Calculated properties

## wurtzite ZnO [P63mc], Li–Al defect pair (Li_Zn–Al_Zn), charge 0, Cs symmetry
RPBE at r²SCAN's lattice results
mean distance from Al to 4 O neighbours (for the defect's Al): 1.791 Å
mean distance from Li to 3 O neighbours (for the defect's Li): 1.916 Å

## amorphous indium gallium zinc oxide with an atomic ratio of In:Ga:Zn = 3:1:1, H atom (of a hydroxyl; nearest O at 0.984 and 1.93 Å; its O has Ga at 1.92 Å (which has 6 O), Zn at 2.03 Å (5 O), In at 2.59 Å (6 O)) at interstitial H (charge +1; as a hydroxyl; nearest metals Ga at 2.4 Å, Zn at 2.4 Å, Zn at 2.7 Å, In at 3.0 Å and In at 3.2 Å)
LAK on r²SCAN geometries results
remark: such values missed their lab check, which had only other elements; a learned potential made the glass
quadrupole coupling C_Q of ²H: 0.239 MHz
field-gradient asymmetry η: 0.08

## amorphous In-Ga-Zn oxide (In:Ga:Zn = 4:1:1), H atom (neighbours Zn at 1.62 Å (which has 3 O), In at 2.14 Å (6 O); nearest O at 2.55 and 2.73 Å) at an O vacancy holding one H (charge -1; as H on metal; the missing O was bonded to 3 In and 1 Zn; nearest metals In at 1.9 Å, Zn at 2.2 Å, In at 2.3 Å, In at 2.5 Å and Ga at 3.2 Å)
LAK on r²SCAN geometries results
remark: such values missed their lab check, which had only other elements; a learned potential made the glass; it may ionize in a larger cell; metals trap two of the electrons, and in HSE06 such forms are almost never as stable as charge +1
quadrupole coupling C_Q of ²H: 0.051 MHz
field-gradient asymmetry η: 0.36

## bare Mo(110) surface, F atom (bonded to Ta, and to Mo of the surface; one of 3 alike) of intact adsorbed TaF5, coverage 0.89 per nm²
RPBE ΔSCF on r²SCAN+rVV10 geometries results
remark: not checked against measurements; partly dissociated, with a bond stretched by over 18%
core-level F 1s binding-energy shift (relative to F bonded to Ta in gaseous TaF5, a mean over 5 such atoms, after adding the adsorbate-free surface's work function): -3.54 eV

## an O vacancy holding one H in amorphous InGaZnO4, charge -1, with H bonded to Ga at 1.68 Å, Zn at 1.75 Å, and 2.52 Å from the nearest O
r2SCAN meta-GGA results
remark: a learned potential made the glass; this method's wavenumbers just missed their lab check
highest harmonic wavenumber of H: 1688 cm-1
Bader charge of H: -0.50 e

## amorphous SiO2 (densified), reaction Si-O + HCl → Si-Cl + H-O of one molecule with one Si-O bond, at one 1.64 Å bond picked for a low transition state, with the attacked Si bonded to 4 O, and the leaving O to 2 Si at an angle of 133° to the bond, before the molecule comes
r²SCAN+rVV10 results
remark: the glass is a bond-switching model
Bader charge of the attacked Si: 3.26 e
Bader charge of the leaving O: -1.63 e

## O vacancy with added F near the HfO2/Si(001) interface, 6.5 Å into the amorphous HfO2 from interface 1, the upper (001) face of Si against HfO2
HISS results
remark: one site in one model; a lower structure may be missing; not checked against measurements
binding energy (positive if bound) relative to a free F atom (Fermi level at the VBM of Si): 5.77 eV
binding energy (positive if bound) relative to a free F atom (Fermi level at mid-gap of Si): 6.47 eV

## Me-amd adsorbed on Ru(10-15) precovered with 13.3 O per nm², 1.35 nm² cell, Me-amd: N,N'-dimethylacetamidinate
optB88-vdW//rev-vdW-DF2 results
remark: the same calculation in rev-vdW-DF2 missed its lab check on clean surfaces; the layer rearranges into a higher form than its reference, and a lower one may exist; the search may have missed a lower arrangement of the layer
formation energy (against CH4(g), NH3(g) and H2(g)): 2.84 eV
change in adsorption energy from the clean surface (positive if weaker): 1.02 eV